optB88-vdW//r²SCAN+rVV10 run on TiN(111), with a full layer of O in the places of the next N, and H on one O in three, carrying the product of Ru(chd)(CO)3 → Ru(chd)(CO)2* + CO, reaction Ru(chd)(CO)2* + H2 → RuH(chd)(CO)2* + H* (with that H on an atom that held the fragment), cell footprint 0.93 nm² (remark: not checked against measurements) finished: transition-state energy relative to the adsorbed state = 0.56 eV, transition-state energy relative to the separated reactants = 0.41 eV, greatest barrier out of a local minimum on the reaction path = 0.52 eV
HSE06-D3(BJ)//r²SCAN+rVV10 run on a-SiO2 slab with 4.1 surface OH per nm², reaction C2H6ClSi* + H2 → C2H7ClSi + H* at a full inhibitor layer of dichlorodimethylsilane (bound by SiMe2Cl2 + H* → SiC2H6Cl* + HCl; 2.8 per nm²), cell footprint 1.45 nm² (remark: r2SCAN+rVV10 missed its lab check on layers' densities and losses; one patch of a glass that a learned potential made; the slab has a lower form) finished: transition-state energy relative to the adsorbed state = 2.55 eV, transition-state energy relative to the separated reactants = 2.46 eV, adsorbed-product state energy with respect to the isolated reactants = 0.89 eV, ΔE_rxn (separated reactants → separated products) = 1.34 eV, energy of desorption of the volatile product = 0.45 eV
optB88-vdW//r²SCAN+rVV10 run on clean Cu(111) surface, reaction Ru(acac)3 → C15H20O6Ru* + H* (by C-H scission; Ru(acac)3 = tris(acetylacetonato)ruthenium), cell footprint 1.48 nm² (remark: r2SCAN+rVV10 missed its lab check on barriers; a lower, reacted state exists) finished: transition-state energy relative to the adsorbed state = 0.93 eV
ωB97M-V//r²SCAN+rVV10 run on amorphous HfO2 surface with 6.7 F atoms per nm², reaction F* + Hf(NEtMe)4 → NEtMe* + HfF(NEtMe)3 (Hf(NEtMe)4 = tetrakis(ethylmethylamido)hafnium), cell footprint 1.19 nm² (remark: r2SCAN+rVV10 missed its lab check on barriers; a higher saddle may lie on the way; crowded by its periodic images; one patch of a glass that a learned potential made; the slab has a lower form) finished: transition-state energy relative to the adsorbed state = 0.59 eV, transition-state energy relative to the separated reactants = -2.44 eV
rev-vdW-DF2//r²SCAN+rVV10 run on amorphous Si3N4 with 4.3 NH2 and 4.3 NH per nm², reaction C8H18O3P* + H* → C8H18 + HO3P* at a full inhibitor layer of octylphosphonic acid (bound by OctPO3H2 + NH2* → PC8H18O3* + NH3; 4.3 per nm²), 1.16 nm² cell (remark: r2SCAN+rVV10 missed its lab check on layers' densities and losses; its edge-sharing tetrahedra may be unusually reactive; one patch of a glass that a learned potential made; the slab has a lower form) finished: reaction barrier = 2.78 eV
r²SCAN+rVV10 run on bare Ru(0001), reaction RuO4 → RuO4* (between the inhibitors) at a full inhibitor layer of butanoic acid (bound by nPrCOOH → C4H7O2* + ½ H2; 6.3 per nm²), 1.57 nm² cell (remark: not checked against measurements; the adsorbed precursor is ionized, so this holds only at about one per cell; the inhibitors move aside, over an unknown barrier; the top may be a constrained point on the way into the layer) finished: transition-state energy relative to the adsorbed state = 2.54 eV
rev-vdW-DF2//r²SCAN+rVV10 run on Si(100)-(2×1), with one H on each dimer atom, carrying the product of Mo(PhEt)2 → Mo(PhEt)* + PhEt (with further changes of bonds), reaction MoH2(PhEt)* + H2 → MoH3(PhEt·H)*, cell footprint 1.18 nm² (remark: not checked against measurements; a lower path may exist; the precursor's own reaction is doubtful) finished: transition-state energy relative to the adsorbed state = 1.54 eV, transition-state energy relative to the separated reactants = 1.47 eV
r²SCAN+rVV10 run on native oxide of tungsten, modeled as amorphous WO3 with 4.1 OH per nm², reaction C2H5O* + H2O → EtOH + OH* at a full inhibitor layer of ethanol (bound by EtOH + OH* → C2H5O* + H2O; 3.4 per nm²), cell footprint 1.46 nm² (remark: this method missed its lab check on layers' densities and losses; a lower path may exist; one patch of a glass that a learned potential made) finished: transition-state energy relative to the adsorbed state = 1.50 eV, transition-state energy relative to the separated reactants = 0.88 eV
rev-vdW-DF2//r²SCAN+rVV10 run on clean W(110) surface, reaction C11H19O2* + H2 → Hthd + H* at a full inhibitor layer of 2,2,6,6-tetramethyl-3,5-heptanedione (enol) (bound by Hthd → C11H19O2* + ½ H2; 1.3 per nm²), cell footprint 1.48 nm² (remark: r2SCAN+rVV10 missed its lab check on layers' densities and losses) finished: transition-state energy relative to the adsorbed state = 0.66 eV, transition-state energy relative to the separated reactants = 0.56 eV, greatest barrier out of a local minimum on the reaction path = 1.82 eV, adsorbed-product state energy with respect to the isolated reactants = 0.16 eV, ΔE_rxn (separated reactants → separated products) = 2.55 eV, energy of desorption of the volatile product = 2.39 eV
RPBE//r²SCAN+rVV10 run on disordered RuO2 on Ru(0001) with an OH density of 3.8 nm⁻² (ruthenium native-oxide model), reaction Zr(NMe2)4 → C8H23N4Zr* + H* (by C-H scission; Zr(NMe2)4 = tetrakis(dimethylamido)zirconium), cell footprint 1.57 nm² (remark: r2SCAN+rVV10 missed its lab check on barriers; includes a change of the surface's moments; includes a rearrangement of the surface; its electronic state is in doubt; one patch of a glass that a learned potential made) finished: transition-state energy relative to the adsorbed state = 1.58 eV